DFT results

At the r²SCAN level, hexagonal LuRe2 (#194) shows a unit-cell parameter a of 5.339 Å and a unit cell dimension c of 8.703 Å. Experimentally, it has a = 5.335, c = 8.717 Å (MgZn2 type (C14)).

According to r²SCAN, a Ga atom (bonded to 4 O; 3.78 Å from the defect) at an O vacancy (charge 0; the missing O was bonded to 3 Ga; nearest metals Ga at 1.6 Å, Ga at 1.6 Å, Ga at 3.0 Å, Ga at 3.1 Å and Ga at 3.8 Å) in amorphous Ga2O3 (remark: not checked against measurements; a learned potential made the glass; with the core hole its sign may differ) has an initial-state Ga 1s core-level binding energy shift relative to the Ga average in the defect-free film of -0.08 eV and an initial-state Ga 1s core-level shift (CLS) from the same atom's binding energy in the pristine structure of -0.27 eV.

At the transition-state theory on ωB97M-V//PBE0-D3(BJ) level, the gas-phase reaction ZnMe2 + HF → ZnMeF + CH4 (remark: not checked against measurements; the barrier from the reactants' complex may be much higher) shows a log10(k_obs/s⁻¹) under pseudo-first-order conditions, 100 Pa co-reactant, 200 °C of -0.3, a log10(k_obs/s⁻¹) under pseudo-first-order conditions, 100 Pa co-reactant, 300 °C of 0.4 and a log10(k_obs/s⁻¹) under pseudo-first-order conditions, 100 Pa co-reactant, 400 °C of 1.0.

According to PBEsol on r2SCAN geometries, the Holt IDB on the (10-10) plane of hexagonal InAs (#186) (with an in-plane translation away from the ideal structure) (remark: not checked against measurements) has a planar fault energy of 352 mJ/m².

At the r²SCAN level, hexagonal SrHgPb (#186) (r2SCAN-relaxed structure) shows a ρλ along the a axis at constant λ of 82.7 ×10⁻¹⁶ Ω m², a (ρ₀λ)_c, constant mean free path of 99.4 ×10⁻¹⁶ Ω m² and a ρ×λ figure of merit (constant mean free path, from the isotropic average of the conductivity tensor) of 87.6 ×10⁻¹⁶ Ω m².

At the r2SCAN-D4//ωB97X-D3(BJ) level, dissociative electron capture by gaseous InF(NH2) to give In(NH2) + F⁻ (remark: not checked against measurements) shows a thermochemical threshold at 0 K of 0.05 eV.

At the r2SCAN+rVV10 level, the •Si≡Si3 defect near the Si2N2O/Si(001) interface (1.0 Å into the Si from interface 2, total charge 0, reaction: Si-H + H′2 → Si-H′ + HH′) (remark: one path at one site in one model; the same calculation in HSE06 missed its lab check) shows an energy barrier from the initial state to the transition state of 1.85 eV, a backward barrier of 1.85 eV and a ΔE_rxn of 0.00 eV.

According to HSE06 ΔSCF on r2SCAN geometries, an O atom (neighbours In at 2.07 Å (which has 5 O), In at 2.17 Å (6 O), In at 2.24 Å (6 O); 2.66 Å from the defect) at an O vacancy (charge +2; the missing O was bonded to 4 In; nearest metals In at 2.1 Å, In at 2.2 Å, In at 2.3 Å, In at 2.7 Å and In at 3.5 Å) in amorphous In2O3 (remark: not checked against measurements; a learned potential made the glass; the structure isn't a minimum in HSE06; includes a lasting rearrangement of the glass; without the cell's charged background, about 0.2 eV higher per unit of positive charge) has a XPS chemical shift ΔEb of the O 1s level relative to its mean in the defect-free film of 0.13 eV.

According to r2SCAN with semicore states, an In atom (bonded to 5 O at 2.10 to 2.24 Å) in a-InGaZnO (In:Ga:Zn = 5:1:6) (defect-free quenched configuration #1) (remark: such values missed their lab check, which had only other elements; a learned potential made the glass) has a ¹¹⁵In C_Q of 350 MHz.

At the PBEsol level, wz-Al0.75Sc0.25N with a cation-site B concentration of 8.33% ((0001) film, εxx = εyy = +3%, single SQS cell (Al32Sc12B4N48)) (remark: not checked against measurements) shows an ε11^S (static, ⊥ c) of 10.73 and a static dielectric constant along c at fixed strain of 15.64.

At the rev-vdW-DF2 level, SiHN(C(CH3)(NCH(CH3)2))(CH(CH3)2) adsorbed on Ni/Si-terminated NiSi(010) (axes b < a < c) shows a shortest C–Si bond length between adsorbate and surface of 2.03 Å, a shortest N–Si bond length between adsorbate and surface of 1.75 Å, a shortest Si–Ni bond length between adsorbate and surface of 2.25 Å, an intra-adsorbate C–C bond length of 1.53 Å, a longest C-N bond length in the adsorbate of 1.49 Å and a d_N–Si of the adsorbed species of 1.73 Å.

At the LAK + Boltzmann transport with a constant mean free path level, tetragonal LaIrP (#109) (r2SCAN-relaxed structure) (remark: not checked against measurements) shows an orbital magnetoresistance with the field perpendicular to the current (three-axis average, field × mean free path = 100 T nm) of 2.0 %, an orbital magnetoresistance with the field perpendicular to the current (three-axis average, field × mean free path = 1000 T nm) of 47 %, a longitudinal orbital magnetoresistance Δρ/ρ at Bℓ = 100 T nm, averaged over three axes of 0.51 % and a longitudinal orbital magnetoresistance Δρ/ρ at Bℓ = 1000 T nm, averaged over three axes of 10 %.